DFT results

When the (112̄0) facet of TaWN₂ (space group P6̄m2) (film thickness 4.3 Å) is calculated with GGA-PBEsol, the surface energy γ is 2.8 J m⁻².
When the (1 0 0) facet of PtCuAl₄ (space group I422) (film thickness 12.1 Å) is calculated with PET-OMAD-S (machine-learned potential), the surface energy γ is 1.5 J m⁻².
When the (112̄0) facet of ordered InP₀.₄As₀.₂Sb₀.₄ (space group R3m) (film thickness 4.4 Å) is calculated with WC, the electron affinity is 3.5 eV.
When the (112̄0) facet of AlV (space group P6̄m2) (film thickness 5.5 Å) is calculated with PET-OMAD-S (machine-learned potential), the surface energy γ is 2.0 J m⁻².
We ran AM05 on VCo₂Sn (space group Fm3̄m) (remark: doubtful) and found that its electronic density of states near the Fermi level (within about 0.4 eV) is 0.994 states/eV per atom and its spin polarisation near the Fermi level is 36.67 %.
We ran HSE06 on the (0 1 0) facet of LaYSc₂O₆ (space group Cm) (film thickness 3.5 Å) and found that its valence band maximum below the vacuum level is 6.1 eV.
We ran MACE-MPA-0 (machine-learned potential) on a free-standing 2D crystal of LiSbO₂ (space group P4mm) (layer number N = 1) (remark: doubtful: it includes the strain energy of another functional's geometry) and found that its E_f is -1.7 eV atom⁻¹.
When a thin (001)-oriented layer of MoFe₂B₄ (~12 Å thick) is calculated with GGA-PBE, the electronic density of states near the Fermi level (within about 0.2 eV) is 0.486 states/eV per atom, the spin polarisation near the Fermi level is -47.32 % and the largest on-site spin moment is 1.663 Bohr magnetons.
We ran r²SCAN on Zr substituting for Hf in a sheet of SnGeHf2O6 (1 in 6) (remark: doubtful) and found that its electron affinity is 2.8 eV.
We ran r2SCAN+D3(BJ) on a free-standing 2D crystal of copper(I) sulfate (space group Fddd) (2 layers thick) and found that its harmonic average of the effective mass of holes over crystal directions is 2.196 m_e.
We ran GGA-PBE on the (111) surface of L12 PdCu3 (space group Pm-3m) (4.3 Å film) and found that its nearest-neighbor distance averaged over all atoms is 2.580 angstrom, its slab thickness between the outermost nuclei is 2.105 angstrom and its minimum distance between any two atoms is 2.572 angstrom.
We ran GGA-PBE on the (1 0 0) facet of ordered ZnS₀.₄Se₀.₄Te₀.₂ (space group I4̄m2) (film thickness 6.1 Å) and found that its nearest-neighbor distance averaged over all atoms is 2.400 angstrom, its slab thickness between the outermost nuclei is 4.725 angstrom and its minimum distance between any two atoms is 2.318 angstrom.